{"formula": "bare Ru(0001)", "case": "full inhibitor layer of ethanethiol (bound by EtSH → C2H5S* + ½ H2), 1.57 nm² cell, 6.3 molecules per nm²", "xc": "r2SCAN+rVV10", "work function [eV]": 2.91}
{"formula": "O/Rh(100) with 0.9 O atoms nm⁻² adsorbed on the originally clean surface", "case": "1.15 nm² surface cell", "xc": "r2SCAN+rVV10", "remark": "its electronic state is in doubt; this method missed its lab check on level shifts", "work function [eV]": 5.28, "change in work function from the unmodified surface [eV]": 0.08}
{"formula": "cubic W (tungsten)", "sg": "Im-3m, #229", "case": "substrate-free layer, 0.22 nm thick, parallel to the (110) plane, 1 ML thick", "xc": "r²SCAN", "remark": "this method missed its lab check on elements' work functions", "work function [eV]": 5.37}
{"formula": "TiN", "sg": "Fm-3m", "case": "free-standing 0.83 nm diameter [100] nanowire, 24 atoms per repeat, as Ti12N12", "xc": "PBEsol on rescaled r2SCAN geometries", "remark": "this method missed its lab check on elements' work functions", "work function [eV]": 2.80}
{"formula": "cubic CoSi2 (cobalt disilicide)", "sg": "Fm-3m, #225", "case": "substrate-free layer, 1.84 nm thick, parallel to the (111) plane, 18-atomic-layer slab, Si-terminated on both sides, unrelaxed spacing of 0.77 Å to the subsurface Co layer", "xc": "PBEsol on rescaled r2SCAN geometries", "remark": "this method missed its lab check on elements' work functions", "work function [eV]": 5.15}
{"formula": "CHC(ads) layer on hex-MoSi2(10-11) (Si-term.)", "case": "surface cell area 1.07 nm²", "xc": "rev-vdW-DF2", "remark": "the surface itself rearranges", "work function (14.1 per nm²) [eV]": 3.22, "mean Bader charge per adsorbate (14.1 per nm²) [e]": -1.85}
{"formula": "cubic Ir (iridium)", "sg": "Fm-3m, #225", "case": "substrate-free layer, 1.16 nm thick, parallel to the (100) plane, slab of 6 atomic layers, ordered F adlayer (6.7 atoms/nm²) on the top surface", "xc": "PBEsol on rescaled r2SCAN geometries", "remark": "this method missed its lab check on elements' work functions", "work function (mean of the top and bottom faces) [eV]": 5.97}
{"formula": "an adlayer of CHC on Si-terminated C49-TiSi2(021) (axes a < c < b)", "case": "1.36 nm² cell", "xc": "rev-vdW-DF2", "remark": "the surface itself rearranges", "work function (5.2 per nm²) [eV]": 4.36, "mean Bader charge per adsorbate (5.2 per nm²) [e]": -2.25, "work function (7.4 per nm²) [eV]": 3.88, "mean Bader charge per adsorbate (7.4 per nm²) [e]": -2.31, "work function (8.1 per nm²) [eV]": 3.82, "mean Bader charge per adsorbate (8.1 per nm²) [e]": -2.37}
{"formula": "cubic RuAl (ruthenium aluminide)", "sg": "Pm-3m, #221", "case": "freestanding [100]-oriented nanowire, 0.48 nm in diameter,, 4 atoms per unit cell, composition Al2Ru2", "xc": "r²SCAN", "remark": "this method missed its lab check on elements' work functions", "work function [eV]": 3.98}
{"formula": "Cu(111) (clean surface)", "case": "full inhibitor layer of acetic acid (bound by AcOH → C2H3O2* + ½ H2), 6.7 molecules per nm² in a 1.48 nm² surface cell", "xc": "r2SCAN+rVV10", "work function [eV]": 3.41}
{"formula": "pseudomorphic Fe film on Cu(111)", "case": "3-monolayer film", "xc": "r2SCAN+rVV10", "work function [eV]": 5.25, "shortest distance from the first layer to substrate Cu [Å]": 2.56, "Bader charge per atom of the first layer [e]": 0.08, "magnitude of the top layer's Hirshfeld spin moment per atom [μB]": 2.85, "top layer's d-band centre relative to the Fermi level [eV]": -1.06}
{"formula": "Zr adatom on freestanding N-doped divacancy graphene with 4 N atoms substituted at the vacancy edge", "case": "adsorbed state, 70-atom supercell of the sheet", "xc": "r2SCAN+rVV10", "work function (on the atom's side) [eV]": 3.66}
{"formula": "atomic H adlayer on Mo(321)", "case": "surface cell area 1.11 nm²", "xc": "rev-vdW-DF2", "work function (8.1 per nm²) [eV]": 5.14, "mean Bader charge per adsorbate (8.1 per nm²) [e]": -0.44, "work function (10.8 per nm²) [eV]": 5.10, "mean Bader charge per adsorbate (10.8 per nm²) [e]": -0.44, "work function (13.5 per nm²) [eV]": 4.94, "mean Bader charge per adsorbate (13.5 per nm²) [e]": -0.43}
{"formula": "cubic Au (gold)", "sg": "Fm-3m, #225", "case": "freestanding [111]-oriented nanowire, 0.47 nm in diameter,, 7 atoms in one repeat length", "xc": "PBEsol on rescaled r2SCAN geometries", "remark": "this method missed its lab check on elements' work functions", "work function [eV]": 5.43}
{"formula": "an adlayer of CH3O on Ni/Si-terminated NiSi(111)", "case": "1.16 nm² cell", "xc": "rev-vdW-DF2", "remark": "the surface itself rearranges", "work function (8.6 per nm²) [eV]": 3.35, "mean Bader charge per adsorbate (8.6 per nm²) [e]": -0.81}
{"formula": "orthorhombic Ru2Si", "sg": "Pnma, #62", "case": "substrate-free layer, 0.4 nm thick, parallel to the (010) plane, 2-layer slab", "xc": "PBEsol on rescaled r2SCAN geometries", "remark": "this method missed its lab check on elements' work functions", "work function [eV]": 4.80}
{"formula": "adlayer of TaCp on Si-terminated TaSi2(10-12)", "case": "surface cell area 2.04 nm²", "xc": "rev-vdW-DF2", "remark": "the surface itself rearranges", "work function (3.4 per nm²) [eV]": 3.77, "mean Bader charge per adsorbate (3.4 per nm²) [e]": 0.51}
{"formula": "CH3O-covered Sc/Si-terminated ScSi(010) (c < a < b setting)", "case": "surface cell area 1.16 nm²", "xc": "rev-vdW-DF2", "work function (0.9 per nm²) [eV]": 2.93, "mean Bader charge per adsorbate (0.9 per nm²) [e]": -0.77, "work function (2.6 per nm²) [eV]": 2.92, "mean Bader charge per adsorbate (2.6 per nm²) [e]": -0.75}
{"formula": "adlayer of Me-amd on Al/Ni-terminated NiAl(110)", "case": "1.64 nm² cell, Me-amd: N,N'-dimethylacetamidinate", "xc": "rev-vdW-DF2", "remark": "a forced packing, past saturation", "work function (4.3 per nm²) [eV]": 2.26, "mean Bader charge per adsorbate (4.3 per nm²) [e]": -0.87}
{"formula": "coherently strained Au film on bare ZrN(100)", "case": "3-monolayer film", "xc": "r2SCAN+rVV10", "work function [eV]": 5.02, "shortest distance from the first layer to substrate N [Å]": 2.34, "Bader charge per atom of the first layer [e]": -0.28, "magnitude of the top layer's Hirshfeld spin moment per atom [μB]": 0.00, "top layer's d-band centre relative to the Fermi level [eV]": -3.35}
{"formula": "N-terminated ε-TaN(10-11) covered with atomic hydrogen", "case": "surface cell area 1.12 nm²", "xc": "rev-vdW-DF2", "work function (0.9 per nm²) [eV]": 4.27, "mean Bader charge per adsorbate (0.9 per nm²) [e]": -0.52, "work function (3.6 per nm²) [eV]": 4.24, "mean Bader charge per adsorbate (3.6 per nm²) [e]": -0.52, "work function (7.1 per nm²) [eV]": 4.62, "mean Bader charge per adsorbate (7.1 per nm²) [e]": -0.47}
{"formula": "atomic Si adlayer on Pt(111)", "case": "surface cell area 1.29 nm²", "xc": "rev-vdW-DF2", "remark": "the surface itself rearranges", "work function (11.7 per nm²) [eV]": 4.74, "mean Bader charge per adsorbate (11.7 per nm²) [e]": 0.63, "work function (14.8 per nm²) [eV]": 4.55, "mean Bader charge per adsorbate (14.8 per nm²) [e]": 0.49}
{"formula": "Ru single atom on a free-standing 1H-TaS2 monolayer with a single O-for-S substitution in the top S layer", "case": "at its adsorption site for approach from above, sheet supercell of 48 atoms", "xc": "rev-vdW-DF2", "work function (on the atom's side) [eV]": 5.80}
{"formula": "F/Al(100) with 25.1 F atoms nm⁻² adsorbed on the originally clean surface", "case": "1.27 nm² surface cell", "xc": "RPBE//r2SCAN+rVV10", "remark": "a rebuilt layer, which a real surface needn't reach; r2SCAN+rVV10 missed its lab check on level shifts", "work function [eV]": 4.43, "change in work function from the unmodified surface [eV]": 0.19}
{"formula": "clean Ni(110) slab", "case": "0.68 nm² surface cell", "xc": "rev-vdW-DF2//r2SCAN+rVV10", "remark": "its electronic state is in doubt", "work function [eV]": 4.78}
{"formula": "cubic Al3Sc (scandium trialuminide)", "sg": "Pm-3m, #221", "case": "substrate-free layer, 0.47 nm thick, parallel to the (111) plane, 2-layer slab", "xc": "RPBE on rescaled r2SCAN geometries", "remark": "this method missed its lab check on elements' work functions", "work function [eV]": 3.94}
{"formula": "one Co atom adsorbed on suspended graphene with an SW(55-77) defect", "case": "adsorbed state, 72-atom supercell of the sheet", "xc": "r2SCAN+rVV10", "work function (on the atom's side) [eV]": 3.89}
{"formula": "pseudomorphic Al on bare TiC(100)", "case": "2 monolayers", "xc": "r2SCAN+rVV10", "work function [eV]": 4.47, "shortest distance from the first layer to substrate C [Å]": 1.99, "Bader charge per atom of the first layer [e]": 0.59, "magnitude of the top layer's Hirshfeld spin moment per atom [μB]": 0.00}
{"formula": "AlCl adsorbed on Al-terminated θ-CuAl2(001)", "case": "surface cell area 1.46 nm²", "xc": "rev-vdW-DF2", "remark": "lies above a mixture of thinner and denser layers in rev-vdW-DF2", "work function (5.5 per nm²) [eV]": 4.92, "work function (6.8 per nm²) [eV]": 5.53}
{"formula": "cubic ZrN (zirconium nitride)", "sg": "Fm-3m, #225", "case": "substrate-free layer, 1.37 nm thick, parallel to the (100) plane, 6-layer slab", "xc": "r²SCAN", "remark": "this method missed its lab check on elements' work functions", "work function [eV]": 2.10}
{"formula": "CH3O adlayer on the Si-terminated HfSi(210) surface (b < c < a)", "case": "surface cell area 1.07 nm²", "xc": "rev-vdW-DF2", "remark": "the surface itself rearranges; at best metastable in rev-vdW-DF2", "work function (10.3 per nm²) [eV]": 2.75, "mean Bader charge per adsorbate (10.3 per nm²) [e]": -0.69}
{"formula": "one Ga atom on a substrate-free 1H-NbS2 single layer with an isolated S vacancy in the upper atomic plane of S", "case": "at its adsorption site for approach from above, sheet supercell of 47 atoms", "xc": "rev-vdW-DF2", "work function (on the atom's side) [eV]": 5.61}